Simulation summary

compound, symmetry, system, functional, remark, result
acid dissociation [WO2(H3SiO4)2(H2O)2] ⇌ [WO2(H3SiO4)2(OH)]⁻ + H2O + H⁺ in aqueous solution, -, "ligand, in any protonation state: silicate", ωB97M-V/C-PCM//B3LYP-D4 with no outer waters and a literature proton hydration energy, the same calculation in ωB97M-V/SMD missed its lab check, −log Ka at 25 °C 3.0
amorphous-phase Ga2O3, -, "Ga atom (bonded to 4 O; 3.55 Å from the defect) at an O vacancy (charge 0; the missing O was bonded to 3 Ga; nearest metals Ga at 1.4 Å, Ga at 1.7 Å, Ga at 2.3 Å, Ga at 3.3 Å and Ga at 3.4 Å)", LAK on r2SCAN geometries, such values missed their lab check; a learned potential made the glass; includes a lasting rearrangement of the glass, C_Q(⁷¹Ga) -17.2 MHz
In substituted at the W position in non-crystalline W4N, -, averaged over sites, PBEsol on r2SCAN geometries, not checked against measurements; a learned potential made the glass, substitutional formation energy referenced to bulk In and bulk W 1.30 eV
amorphous InGaZnO_x (In/Ga/Zn molar ratio 4/1/1), -, "In atom (bonded to 6 O at 2.16 to 2.41 Å), defect-free quenched configuration #5", r²SCAN, "such values missed their lab check, which had only other elements; a learned potential made the glass", C_Q(¹¹⁵In) 268 MHz; ηQ 0.32
GaN (gallium nitride), -, "Li–Ge complex (LiGa–GeGa), charge 0, spin 1/2, about Cs symmetry, nucleus: Ga with 4 N at 1.93 to 1.95 Å, 1.94 Å from the atom with the most spin", r2SCAN on HSE06 geometries, the isotropic part lacks core polarization; in a test radical the isotropic part was over 25% off the all-electron value, gallium-69 contact hyperfine constant -96.2 MHz; axial hyperfine coupling constant b of ⁶⁹Ga (with A∥ = a + 2b) -0.68 MHz
reaction SiH3N(CH3)2* → SiH2N(CH3)2* + H* on Si-terminated C54-TiSi2(111) precovered with 3.9 (Cp) per nm², -, A = 1.82 nm², optB88-vdW//rev-vdW-DF2, the same calculation in rev-vdW-DF2 missed its lab check on clean surfaces' barriers; the layer has a lower arrangement that the search missed; getting through the layer probably has a higher barrier, "Ea,app (from the gas-phase reactant) 0.21 eV"
OH-terminated amorphous InGaZnO4 (6.9 OH nm⁻²), -, "band of the bend of OH bonded to Ga and Mo (one mode per cell) at the reacting site before the step O-MoO2Cl* + H2O → O-MoO2(OH)* + HCl (earlier: MoO2Cl2 binds at O-H and loses Cl as HCl), simulation cell of 1.2 nm²", rev-vdW-DF2, "not checked against measurements; one small patch, and a learned potential made the glass", "infrared intensity I⊥ (per cell, field perpendicular to the surface plane) 2.1 km/mol"
β-Si3N4(0001) with 6.0 NH2 and 6.0 NH per nm², -, "C atom (in C9H24N3Zr; bonded to 2 H, N and C; one of 3 alike) of the adsorbed product of the step N-H* + Zr(NEtMe)4 → N-Zr(NEtMe)3* + HNEtMe, coverage 0.67 per nm²", r2SCAN on r2SCAN+rVV10 geometries, the product may have lower forms, "Bader atomic charge q(C) in the electronic ground state 0.39 e; atoms-in-molecules (AIM) charge on C with the core vacancy present and its charge counted -0.74 e; screening electrons gained by the adsorbate with the core hole (Bader count, which overstates charge transfer) 0.12; max–min spread in initial-state C 1s chemical shifts among like atoms 0.21 eV"
"Ce-substituted Pca2₁ HfO2, 12.5% of cation sites", -, "0% biaxial strain relative to the polar phase's (111) plane, lowest-energy orientation for this phase, one Hf28Ce4O64 SQS cell", r2SCAN+rVV10, not checked against measurements, energy above the polar Pca2_1 film 0.0 meV per formula unit
Al3Ti (titanium trialuminide), I4/mmm, "suspended 0.47 nm diameter [110]-oriented nanowire, tI8 D0₂₂ lattice, 6 atoms per period along the axis, as Al4Ti2", r²SCAN, "partly reconstructed from the ideal cut; magnetic here, unlike the bulk, perhaps spuriously; another spin state competes", Fermi-level density of states D(EF) after broadening (EF lying in the energy gap) 0.0041 states/(eV atom)
bare Cu(111), -, "surface Cu atom (bonded to 11 Cu, and to Al of the adsorbate; 2.0 Å below the adsorbate-free surface's top heavy atom; one of 3 alike) beside the adsorbed product of the step AlMe* → Al* + Me* (earlier: AlMe3 monomer dissociates at its bond to Me, then the fragment gives Me to the face), coverage 1.14 per nm²", RPBE ΔSCF on r2SCAN+rVV10 geometries, "its lab check passed, but had no case like this; the product may have lower forms", BE(Cu 2p3/2) relative to the Fermi edge with single-line experimental calibration 932.91 eV; Cu 2p3/2 chemical shift referenced to the substrate's own Cu 2p3/2 line 0.10 eV
amorphous Ta3N5, -, "one H2 molecule, at one cell's lowest site, centred 2.58 Å from the nearest atom of the undisturbed glass, closest contact H to N 2.45 Å, at rest", r2SCAN+rVV10, "a learned potential made the glass; for the intact gas, which may also react with the glass", "highest harmonic frequency from the guest-only partial Hessian 4350 cm-1; ω_harm of the guest (2nd highest mode, fixed host) 560 cm-1; 3rd highest harmonic frequency of the guest (host atoms fixed) 460 cm-1; guest harm. vib. freq. (4th highest, glass fixed) 410 cm-1; guest harm. vib. freq. (5th highest, glass fixed) 310 cm-1; guest harm. vib. freq. (6th highest, glass fixed) 160 cm-1"
gaseous AlMe2(vinyl), -, name: dimethyl(vinyl)aluminium, G0W0@ωB97X-D3(BJ)//ωB97X-D3(BJ), not checked against measurements, "vertical ionization energy from occupied level 2 (counted from the HOMO, degenerate levels as one) 10.2 eV; vertical ionization energy from occupied level 3 (counted from the HOMO, degenerate levels as one) 12.8 eV; vertical ionization energy from occupied level 4 (counted from the HOMO, degenerate levels as one) 13.7 eV; vertical ionization energy from occupied level 5 (counted from the HOMO, degenerate levels as one) 14.1 eV; vertical ionization energy from occupied level 6 (counted from the HOMO, degenerate levels as one) 15.6 eV; vertical ionization energy from occupied level 7 (counted from the HOMO, degenerate levels as one) 18.6 eV"
gaseous SH(NEt2), -, name: (diethylamido)hydridosulfur, G0W0@ωB97X-D3(BJ)//ωB97X-D3(BJ), not checked against measurements, "vertical ionization energy from occupied level 14 (counted from the HOMO, degenerate levels as one) 20.4 eV; vertical ionization energy from occupied level 15 (counted from the HOMO, degenerate levels as one) 22.2 eV; vertical ionization energy from occupied level 16 (counted from the HOMO, degenerate levels as one) 23.6 eV; vertical ionization energy from occupied level 17 (counted from the HOMO, degenerate levels as one) 24.6 eV; vertical ionization energy from occupied level 18 (counted from the HOMO, degenerate levels as one) 28.7 eV"
gaseous ICl, -, name: iodine monochloride, binary-encounter-Bethe (BEB) theory on G0W0 levels//ωB97X-D3(BJ), not checked against measurements, 12 eV total electron ionisation (EI) cross-section 0.605 Å²; 15 eV total electron ionisation (EI) cross-section 1.95 Å²; 20 eV total electron ionisation (EI) cross-section 4.21 Å²; 30 eV total electron ionisation (EI) cross-section 6.90 Å²; 50 eV total electron ionisation (EI) cross-section 8.64 Å²; 70 eV total electron ionisation (EI) cross-section 8.68 Å²
As substituting for Si at the coincidence interface of Si-terminated NiSi2(111) with Ti-terminated TiN(111), -, "one solute atom per 0.88 nm², matched at 7:12 surface cells, rotated by 10.9°, TiN strained by -2.8% and -2.8%", r²SCAN, "not checked against measurements; an idealized interface, with no sites tried inside the TiN", "solute binding energy at the most stable site relative to a substitutional site in bulk NiSi2, negative if bound -0.75 eV"
AlAs (F-43m) with S on 6.25% of the As sites (1.4×10²¹ cm⁻³), -, "periodic array of neutral dopants, at the undoped r2SCAN lattice, no spin-orbit coupling", HSE06 on r2SCAN geometries, not checked against measurements, EF − E_CBM 0.506 eV
ALD surface step Ir(CH2CHCH2)(CO)3* + O* → Ir(CH2CCH2)(CO)3* + OH* on Ir(111) with 7.4 nm⁻² of preadsorbed O, -, A = 1.61 nm², r2SCAN+rVV10//rev-vdW-DF2, "the same calculation in rev-vdW-DF2 missed its lab check on clean surfaces' barriers; a ligand is bound by another atom than usual; an adsorbed state may be short-lived; the barrier may be far too high, as the path may not begin at the reactant's lowest pose", activation energy Ea (reference: reactants adsorbed separately) 1.66 eV
AlN (aluminum nitride), -, "vacancy–Si complex (VAl–SiAl), charge 0, spin 1, about C1 symmetry, nucleus: Al with 4 N at 1.87 to 1.90 Å, 1.87 Å from the atom with the most spin", DD-PBE0 on HSE06 geometries, the isotropic part lacks core polarization, ²⁷Al isotropic hyperfine coupling constant -14.2 MHz; axial part b of the aluminum-27 hyperfine interaction (A∥ = A_iso + 2b) 0.51 MHz
α-alumina, R-3c, "vacancy–Y complex (VO–YAl), charge +1, spin 1/2, about C1 symmetry, nucleus: O with 4 Al at 1.88 to 2.09 Å, 1.94 Å from the atom with the most spin", DD-PBE0 on HSE06 geometries, -, ¹⁷O Fermi contact term -18.8 MHz; anisotropic ¹⁷O hyperfine coupling constant b (A∥ = a + 2b) -4.11 MHz; ¹⁷O CQ 1.18 MHz; integrated spin magnetization in the atom's Voronoi volume 0.030 electrons
inverse spinel zinc orthostannate, P4122, "Zn-site Na (NaZn), 4a site, CN = 6 (O), d_avg = 2.12 Å", r2SCAN with HSE06 band edges, a further charge may be stable; this method missed its lab check, max. stable charge state q 0.00 e; lowest charge state that is stable -1 e
solid Co(C8H15N2O)2 (C8H15N2O has SMILES CC([O-])=C(C)N=NC(C)(C)C), -, "crystal of discrete molecules, P21212, 6 f.u. per primitive cell", rev-vdW-DF2, this method missed its lab check on differences between like compounds; this functional's sublimation energies depend on the pseudopotentials, "electronic energy change on sublimation (no vibrational terms) 130.5 kJ/mol; enthalpy of sublimation at 298 K, estimated as the static sublimation energy minus 2RT 125.5 kJ/mol; negative of the intermolecular lattice energy 140.3 kJ/mol; negative of the intramolecular strain energy in the crystal -9.8 kJ/mol"
polar o-phase (Pca21) HfO2 (111) film with 6 layers of metal ions and vacuum on both sides, -, "polar axis c, with 1 × (OH⁻ added on the positive face and H⁺ added on the negative face), doped with 1 Si for Hf per 45 Å² cell, dopants in the outermost cation layer at the polarization's positive face", r2SCAN on r2SCAN+rVV10 geometries, not checked against measurements; sensitive to the arrangement of H, dopant-induced shift in the vacuum-level step ΔE_vac (P+ surface minus P− surface) -0.28 eV
dimerized Si(100) (2×1) with a single Cl chemisorbed on every dimer atom, -, "one impact of a neutral 50 eV Ar atom, incident at 55° from the normal, on a line that passes 0.91 Å from Cl 1.9 Å above the top and 1.65 Å from Si 1.2 Å below the top, slab at 0 K, depths below the host's highest atom, negative above it", r2SCAN molecular dynamics, "one trajectory, not a mean", rise in potential energy 344.4 fs into the simulation 19.81 eV; rise in potential energy 386.4 fs into the simulation 16.70 eV; rise in potential energy 596.4 fs into the simulation 16.25 eV